DFT results

1. hexagonal La2O3 (space group P-3m1), F on O's site next to Ge on La's site, charge +1, spin 1/2, on the O site with 6 La at a mean 2.73 Å, about Cs symmetry, nucleus: O with 1 Ge at 1.93 Å and 3 La at 2.50 to 2.58 Å, 1.93 Å from the atom with the most spin: r²SCAN on HSE06 geometries (remark: this charge is never the stable one; in a test radical the isotropic part was over 25% off the all-electron value) ¹⁷O isotropic hyperfine coupling constant -105 MHz, uniaxial hyperfine constant b of the oxygen-17 nucleus (A∥ = a + 2b) -19.9 MHz